According to mBEEF, Co5Ti (space group F-43m) (remark: doubtful) has a total magnetic moment per atom of 1.16 μB per atom.

According to r2SCAN meta-GGA, Fe3PtPdNi7 (space group Pmmm) has a total magnetic moment per atom of 1.28 μB per atom.

According to HSE06 hybrid DFT, CoNiRh6 (space group I4/mmm) (remark: doubtful) has a total magnetic moment per atom of 0.37 μB per atom.

At the r2SCAN meta-GGA level, Ba3NbFe2S9 (space group P-3m1) (at 1 GPa) shows a total magnetic moment per atom of 0.57 μB per atom.

According to MGGAC, GdScSi (space group I4/mmm) ((001) biaxial strain, ε = +4.5%) has a total magnetic moment per atom of 2.66 μB per atom.

According to r²SCAN+D3(BJ), S4Se2VW2 (space group P3m1) (alternating spin-up and spin-down (0001) planes) has a total magnetic moment per atom of 0.00 μB per atom.

According to rMGGAC, MnPtSe4 (space group C2/m) has a total magnetic moment per atom of 0.51 μB per atom.

At the HSE06 hybrid DFT level, W2Ru7Co (space group P3m1) shows a total magnetic moment per atom of 0.16 μB per atom.

At the DFT (PBEsol) level, CoPt2Ni9 (space group P-3m1) (+1% biaxial strain in the (0001) plane) shows a total magnetic moment per atom of 0.68 μB per atom.

At the r2SCAN meta-GGA level, AlCu2Fe4Hf4In3Rh2 (space group Fmm2) shows a total magnetic moment per atom of 0.19 μB per atom.

According to r2SCAN meta-GGA, Cu2Co2TeO6 (space group C2/m) has a total magnetic moment per atom of 0.55 μB per atom.

According to DFT (PBEsol), Ni7PdPt4 (space group P-1) has a total magnetic moment per atom of 0.54 μB per atom.

According to OFR2, Co3Ga2Mn (space group P-3m1) (external pressure of 3 GPa) has a total magnetic moment per atom of 0.78 μB per atom.

At the r2SCAN meta-GGA level, Cr3S8Sn2 (space group C2/m) shows a total magnetic moment per atom of 0.63 μB per atom.

At the DFT-LDA level, Heusler Co2GeMn ((111) biaxial strain, ε = -2%) shows a total magnetic moment per atom of 1.25 μB per atom. Measurements on unstrained Co2GeMn (L21, Fm-3m) find a saturation moment per atom of 1.28 μB (spontaneous magnetisation at 4.2 or 5 K).

At the r2SCAN meta-GGA level, Co3Pd2Pt3 (space group P3m1) shows a total magnetic moment per atom of 0.97 μB per atom.